DFT results

HSE06-D3(BJ)//r2SCAN+rVV10 run on a-SiO2 (4.1 OH/nm²), reaction O-H* + SiH3(nBu) → O-SiH2(nBu)* + H2 (SiH3(nBu) = butylsilane), slab cell with a surface area of 1.45 nm² (remark: r2SCAN+rVV10 missed its lab check on barriers; one patch of a glass that a learned potential made; the slab has a lower form) finished: Ea from the adsorbed state = 1.62 eV, ETS relative to the separated reactants = 0.78 eV
RPBE//r2SCAN+rVV10 run on stepped Si(001)-(2×1) with rebonded SB steps, H-terminated except at the reaction site, reaction GeCl4(g) → GeCl3* + Cl* (dissociative adsorption) at two neighbouring rebonded atoms at a step's foot (bare Si and bare Si), lateral cell area of 4.73 nm² (remark: r2SCAN+rVV10 missed its lab check on barriers; a lower path may exist) finished: activation barrier from the adsorbed state = 0.26 eV, ETS relative to separated reactants = 0.49 eV, backward reaction barrier = 3.00 eV, overall activation energy, largest rise from any state to a later one = 0.49 eV